Computed values

compound	symmetry	method	density of states within about 0.4 eV of the Fermi level [states/eV per atom]
Sr4Zn8SnGeSi6	I-42m	r²SCAN	0.170